DFT results

* α-cristobalite SiO2(101) with a single-silanol density of 4.9 nm⁻², gain peak (mostly the O-H stretch of weakly hydrogen-bonded OH bonded to Si) in the infrared difference spectrum (after less before, reacting groups only, field normal to the surface, 20 cm-1 line width) of the step O-SiMe3* + GaMe3 → O-GaMe2* + SiMe4 (earlier: SiMe3(NMe2) binds at O-H and loses NMe2 as HNMe2), A_cell = 1.6 nm²: r2SCAN+rVV10 (remark: such values missed their lab check in r2SCAN+rVV10; the product may have lower forms) harmonic wavenumber 3646 cm-1